crystal	space group	case	method	remark	result
Hf3AlC2 MAX phase	P63/mmc	neutral Hf vacancy (6-fold site), 36-atom cell	hybrid DFT (HSE06)	-	mean density of states in a window of roughly ±0.4 eV centred on E_F 0.195 states/eV per atom
Cu2GeSSe2	Cmc2_1	(100)-oriented surface, 17.3 Å thick film	HSEsol+SOC	-	ionization energy 5.48 eV
YAu3Ga2	C2/m	(100) surface, 15.2 Å film	DFT-LDA	doubtful: it includes the strain energy of another functional's geometry	specific surface energy 1.45 J/m2
Ba4SbTe2Cl	I4/mmm	Br incorporated on the Cl sublattice, site fraction 1/5	hybrid DFT (HSE06)	-	calculated largest energy gap near the Fermi level 1.251 eV; calculated ε(lowest unoccupied) − ε(highest occupied) 1.251 eV
lanthanum niobate	P2_1	-	hybrid DFT (HSE06)	-	lattice constant a 3.925 Å; lattice parameter b 14.68 Å; lattice constant c 5.668 Å
Ti5Ga11	P4mm	Nb incorporated on the Ti sublattice (site 5 of 5), 20% Nb-doped	hybrid DFT (HSE06)	-	mean density of states in a window of roughly ±0.4 eV centred on E_F 0.274 states/eV per atom
Ge2Se3	C2/m	-	rev-vdW-DF2	-	mean density of states in a window of roughly ±0.4 eV centred on E_F 0.462 states/eV per atom
Al10As3P5Sb2	Pm	-	PET-OMat-S (machine-learned potential)	-	V/N 18.5 Å3/atom